Within DFT-PBEsol, the band of the O-H stretch of hydrogen-bonded OH bonded to three Al (one mode per cell) at the reacting site after the step O-SiMe3* + Al2Me6 → O-Al2Me5* + SiMe4 (earlier: SiMe3(NMe2) binds at O-H and loses NMe2 as HNMe2) on hydroxyl-terminated α-Al$_{2}$O$_{3}$(0001) (15.3 μ-OH/nm²) (1.4 nm² cell) (remark: the product may have lower forms) is found to have an average length of the bonds undergoing the stretching vibration of 1.017 angstrom.
Within rev-vdW-DF2, the band of the C-C stretch of CH3 bonded to C (mixed with the N-C stretch of CH2 bonded to C and N; the lower in wavenumber of 2 such; one mode per cell) at the reacting site before the step O-H* + (O)2Hf(NEtMe)2* → (O)3Hf(NEtMe)* + HNEtMe (earlier: Hf(NEtMe)4 binds at O-H and loses NEtMe as HNEtMe, then the grafted group loses NEtMe as HNEtMe to another O-H) on amorphous SiO$_{2}$ slab bearing 4.1 OH per square nanometer of surface (1.5 nm² cell) (remark: one small patch, and a learned potential made the glass) is found to have an average length of the bonds undergoing the stretching vibration of 1.530 angstrom.
The band of the antisymmetric Hf-O stretch of O bonded to three Hf (mixed with the Hf-F stretch of F bonded to Hf; one mode per cell) on amorphous HfO$_{2}$ with 6.7 F atoms/nm² (1.2 nm² cell) was studied in r²SCAN+rVV10 (remark: one small patch, and a learned potential made the glass), where its average length of the bonds undergoing the stretching vibration equals 2.011 angstrom, its Cartesian spring constant between the bonded atoms along the internuclear axis equals 14.3 eV/Å² and its assigned motion's contribution to the vibrational band equals 62 %.
The band of the C-H stretch of CH3 bonded to N (the lower in wavenumber of 2 such; one mode per cell) at the reacting site after the step SiMe3(NMe2) → SiMe3* + NMe2* on Mo(110)-(2×1)-O surface, 0.5 ML O in threefold hollows (1.1 nm² cell) was studied in rev-vdW-DF2 (remark: the product may have lower forms), where its average length of the bonds undergoing the stretching vibration equals 1.117 angstrom.
Within DFT-PBEsol, the band of the symmetric N-C stretch of CH3 bonded to N (one mode per cell) at the reacting site after the step Ge-H* + SiMe3(NMe2) → Ge-NMe2* + SiHMe3 on Ge(100)-(2×1):H with one H bonded to each Ge of every dimer (1.3 nm² cell) (remark: the product may have lower forms) is found to have an average length of the bonds undergoing the stretching vibration of 1.448 angstrom.
The band of the symmetric C-H stretch of CH3 bonded to C (one mode per cell) at the reacting site after the step N-Hf(NH2)(NEtMe)2* + NH3 → N-Hf(NH2)2(NEtMe)* + HNEtMe (earlier: Hf(NEtMe)4 binds at N-H and loses NEtMe as HNEtMe, then NH3 replaces the grafted group's NEtMe with NH2, releasing HNEtMe) on β-Si3N4(0001) with 6.0 NH2 and 6.0 NH per nm² (1.5 nm² cell) was studied in r²SCAN+rVV10 (remark: the product may have lower forms), where its average length of the bonds undergoing the stretching vibration equals 1.093 angstrom and its Cartesian spring constant between the bonded atoms along the internuclear axis equals 29.7 eV/Å².
The band of the antisymmetric Mo-N stretch of N bonded to C and Mo (mixed with the C-N stretch of N bonded to C and Mo; rock of CH3 bonded to C; one mode per cell) at the reacting site after the step Si-H* + Mo(NtBu)2(NMe2)2 → Si-Mo(NtBu)2(NMe2)* + HNMe2 on Si(100)-(2×1):H with one H bonded to each Si of every dimer (1.2 nm² cell) was studied in rev-vdW-DF2 (remark: the product may have lower forms), where its average length of the bonds undergoing the stretching vibration equals 1.765 angstrom.
The band of the Ga-O stretch of O bonded to Ga and Si (mixed with the antisymmetric Si-Cl stretch of Cl bonded to Si; Si-Cl stretch of Cl bonded to Si; one mode per cell) at the reacting site after the step O-H* + Si2Cl6 → O-Si(SiCl3)Cl2* + HCl (SiCl3 = trichlorosilyl) on amorphous InGaZnO$_{4}$ slab bearing 6.9 OH per square nanometer of surface (1.2 nm² cell) was studied in r²SCAN+rVV10 (remark: one small patch, and a learned potential made the glass; the product may have lower forms), where its average length of the bonds undergoing the stretching vibration equals 1.814 angstrom, its Cartesian spring constant between the bonded atoms along the internuclear axis equals 15.3 eV/Å² and its assigned motion's contribution to the vibrational band equals 32 %.
Within r²SCAN+rVV10, the band of the antisymmetric C-H stretch of CH2 bonded to C and Zn (mixed with the antisymmetric C-H stretch of CH3 bonded to C; one mode per cell) at the reacting site after the step ZnEt2 → ZnEt* + Et* on bare Ru(0001) surface (1.0 nm² cell) (remark: the product may have lower forms) is found to have an average length of the bonds undergoing the stretching vibration of 1.096 angstrom, a Cartesian spring constant between the bonded atoms along the internuclear axis of 29.4 eV/Å² and an assigned motion's contribution to the vibrational band of 62 %.